Computed values

PBEsol predicts that a Ru atom occupying an Al lattice site in niobium trialuminide (space group No. 139) (2b sublattice of Al, Strukturbericht D0_22) (remark: not checked against measurements) has a defect formation energy relative to the lowest-energy Ru site at the Al-rich limit where a native defect becomes spontaneous of 3.90 eV, a defect formation energy relative to the lowest-energy Ru site at the Nb-rich limit where a native defect becomes spontaneous of 0.61 eV and a formation energy above that of the most favorable Ru site, for chemical potentials at the middle of their allowed range of 1.86 eV.

RPBE predicts that a Ru interstitial defect in Ni<sub>2</sub>Al<sub>3</sub> (space group No. 164) (remark: not checked against measurements) has a defect formation energy relative to the lowest-energy Ru site at the Ni-rich limit where a native defect becomes spontaneous of 0.00 eV, a defect formation energy relative to the lowest-energy Ru site at the Al-rich limit where a native defect becomes spontaneous of 0.24 eV and a formation energy above that of the most favorable Ru site, for chemical potentials at the middle of their allowed range of 0.00 eV.

PBEsol gives a Ru atom occupying a Zr lattice site in zirconium trialuminide (space group No. 139) (D0₂₃ structure) (remark: not checked against measurements) a defect formation energy relative to the lowest-energy Ru site at the Al-rich limit where a native defect becomes spontaneous of 0.00 eV, a defect formation energy relative to the lowest-energy Ru site at the Zr-rich limit where a native defect becomes spontaneous of 1.95 eV and a formation energy above that of the most favorable Ru site, for chemical potentials at the middle of their allowed range of 0.22 eV.

r2SCAN gives Ru on Ni's site in NiSi (space group Pnma) (remark: not checked against measurements) a defect formation energy relative to the lowest-energy Ru site at the Ni-rich limit where a native defect becomes spontaneous of 0.00 eV, a defect formation energy relative to the lowest-energy Ru site at the Si-rich limit where a native defect becomes spontaneous of 0.00 eV and a formation energy above that of the most favorable Ru site, for chemical potentials at the middle of their allowed range of 0.00 eV.